Computed values

Crystal  Space group  Functional  Result
tetragonal Si₃Ge₂Sn  I-4m2  DFT (PBEsol)  volume 23.0 Å³/atom
tetragonal intermetallic SrPt₂ZnCd  I-4m2  DFT (LDA)  density of states within about 0.2 eV of the Fermi level 0.377 states/eV per atom